Computed values

LaNb6O36Sr3Ta3Te3 (P-3m1, no. 164); r²SCAN; calculated band gap: 2.2 eV
Re4Sb2Se11 (P1); optB86b-vdW; calculated band gap: 0.8 eV